Calculated properties

Compound, Symmetry, Case, Theory, Remark, Result
4H-silicon carbide, -, "defect pair of a carbon interstitial and vanadium on the silicon site, 4H polytype, charge +2, spin 1/2, on the quasi-cubic site of Si, about Cs symmetry, nucleus: C with 1 C at 1.46 Å, 3 Si at 1.91 to 2.17 Å and 1 V at 2.13 Å, 2.13 Å from the atom with the most spin", r2SCAN on HSE06 geometries, -, ∫(ρ↑ − ρ↓) dV over the atom's Voronoi cell 0.057 electrons
m-zirconium dioxide, -, "gallium on the zirconium site (GaZr), charge 0, spin 1/2, about C1 symmetry, nucleus: Zr with 7 O at 2.03 to 2.28 Å, 2.28 Å from the atom with the most spin", PBEsol on HSE06 geometries, "a lower, rearranged state exists", ∫(ρ↑ − ρ↓) dV over the atom's Voronoi cell -0.011 electrons
α-quartz SiO2, P3221, "Ga on Si's site next to interstitial Cu, charge -1, spin 1/2, about C1 symmetry, nucleus: Cu with 2 O at 1.96 to 2.29 Å and 1 Si at 2.34 Å, part of the defect and with the most spin", HSE06, this charge is never the stable one, ∫(ρ↑ − ρ↓) dV over the atom's Voronoi cell 0.351 electrons; l = 0 projected spin population in the atom's PAW sphere 0.118 electrons; l = 1 component of the spin population in the atom's PAW sphere 0.027 electrons
monoclinic hafnia, -, "yttrium–tungsten complex (YHf–WHf), charge 0, spin 1/2, about C1 symmetry, nucleus: Y with 7 O at 2.16 to 2.35 Å, part of the defect, 3.31 Å from the atom with the most spin", PBEsol on HSE06 geometries, -, ∫(ρ↑ − ρ↓) dV over the atom's Voronoi cell 0.001 electrons
diamond cubic Si, Fd-3m, "Pt on Si's site next to Te on Si's site, charge +1, spin 1/2, about Cs symmetry, nucleus: Si with 4 Si at 2.34 to 2.36 Å, 5.92 Å from the atom with the most spin", HSE06, -, ∫(ρ↑ − ρ↓) dV over the atom's Voronoi cell 0.015 electrons; l = 0 projected spin population in the atom's PAW sphere 0.001 electrons; l = 1 component of the spin population in the atom's PAW sphere 0.006 electrons
diamond-cubic germanium, -, "substitutional molybdenum atom (MoGe), at the measured lattice, charge 0, spin 1, about Td symmetry, nucleus: Ge with 3 Ge at 2.45 Å and 1 Mo at 2.49 Å, 2.49 Å from the atom with the most spin, mean of 4 alike", HSE06, -, ∫(ρ↑ − ρ↓) dV over the atom's Voronoi cell -0.022 electrons; l = 0 projected spin population in the atom's PAW sphere -0.011 electrons; l = 1 component of the spin population in the atom's PAW sphere -0.044 electrons; integrated d spin density inside the atomic PAW sphere 0.011 electrons
zinc-blende InP, F-43m, "P on In's site next to P on In's site, charge -1, spin 1/2, about C1 symmetry, nucleus: P with 3 P at 2.22 to 2.26 Å, part of the defect, 4.81 Å from the atom with the most spin", r2SCAN on HSE06 geometries, this charge is never the stable one, ∫(ρ↑ − ρ↓) dV over the atom's Voronoi cell 0.002 electrons
rutile tin dioxide, -, "manganese on the tin site (MnSn), charge +1, spin 2, about C2v symmetry, nucleus: Sn with 6 O at 2.05 to 2.11 Å, 3.7 Å from the atom with the most spin, mean of 4 alike", HSE06, -, ∫(ρ↑ − ρ↓) dV over the atom's Voronoi cell 0.001 electrons; l = 0 projected spin population in the atom's PAW sphere 0.001 electrons
wurtzite aluminum nitride, -, "platinum on the aluminum site (PtAl), charge +1, spin 1, about C3v symmetry, nucleus: Pt with 4 N at 2.03 to 2.05 Å, part of the defect and with the most spin", r2SCAN on HSE06 geometries, -, ∫(ρ↑ − ρ↓) dV over the atom's Voronoi cell 0.883 electrons
beta-Si3N4, P63/m, "Ag on Si's site, charge +1, spin 2, about Cs symmetry, nucleus: Si with 4 N at 1.71 to 1.74 Å, 4.14 Å from the atom with the most spin, mean of 2 alike", DD-PBE0 on HSE06 geometries, the ground state is unsure, ∫(ρ↑ − ρ↓) dV over the atom's Voronoi cell 0.003 electrons
zincblende SiGe, -, "interstitial vanadium atom, an ordered alloy, charge +1, spin 2, about Td symmetry, nucleus: Si with 4 Ge at 2.38 to 2.46 Å and 1 V at 2.51 Å, 2.51 Å from the atom with the most spin, mean of 4 alike", HSE06, the ground state is unsure; a mean over unlike nuclei or directions, ∫(ρ↑ − ρ↓) dV over the atom's Voronoi cell 0.078 electrons; l = 0 projected spin population in the atom's PAW sphere -0.005 electrons; l = 1 component of the spin population in the atom's PAW sphere 0.003 electrons; integrated d spin density inside the atomic PAW sphere 0.012 electrons
rutile titanium dioxide, -, "osmium on the titanium site (OsTi), charge 0, spin 1, about D2h symmetry, nucleus: Ti with 6 O at 1.92 to 1.97 Å, 3.59 Å from the atom with the most spin, mean of 4 alike", PBEsol on HSE06 geometries, -, ∫(ρ↑ − ρ↓) dV over the atom's Voronoi cell 0.009 electrons
corundum (aluminum oxide), -, "niobium on the aluminum site (NbAl), charge 0, spin 1, about C3 symmetry, nucleus: Al with 6 O at 1.84 to 1.98 Å, 3.57 Å from the atom with the most spin, mean of 3 alike", r2SCAN on HSE06 geometries, -, ∫(ρ↑ − ρ↓) dV over the atom's Voronoi cell 0.004 electrons
bixbyite yttria, -, "oxygen–hydrogen complex (O_i–H_i), charge 0, spin 1/2, about C1 symmetry, nucleus: Y with 7 O at 2.25 to 2.47 Å, 2.47 Å from the atom with the most spin", HSE06, this charge is never the stable one, ∫(ρ↑ − ρ↓) dV over the atom's Voronoi cell 0.005 electrons; l = 1 component of the spin population in the atom's PAW sphere 0.005 electrons; integrated d spin density inside the atomic PAW sphere 0.004 electrons; f component of the site's PAW-sphere spin magnetisation 0.003 electrons
zincblende gallium arsenide, -, "vacancy–beryllium complex (VAs–BeGa), charge -1, spin 1/2, about Cs symmetry, nucleus: Ga with 3 As at 2.49 Å, with the most spin", HSE06, this charge is never the stable one, ∫(ρ↑ − ρ↓) dV over the atom's Voronoi cell 0.408 electrons; l = 0 projected spin population in the atom's PAW sphere 0.139 electrons; l = 1 component of the spin population in the atom's PAW sphere 0.172 electrons; integrated d spin density inside the atomic PAW sphere -0.002 electrons
wurtzite GaN, P63mc, "Fe on Ga's site next to Ge on Ga's site, charge 0, spin 2, about C1 symmetry, nucleus: Ga with 4 N at 1.90 to 2.00 Å, 3.17 Å from the atom with the most spin", DD-PBE0 on HSE06 geometries, -, ∫(ρ↑ − ρ↓) dV over the atom's Voronoi cell 0.008 electrons